Formula, System, Method, Bond distance of the new Ge–Cl bond in the final state [Å]
Ge(110) terminated with one H per outermost Ge atom, "etch step (*Ge)(*GeH)GeCl2 + Cl(g) → (*GeH)GeCl3 + *Ge• (Cl• breaking the Ge-Ge back bond; once the site has reacted with 1 HCl), 1.36 nm² supercell", r2SCAN+rVV10, 2.16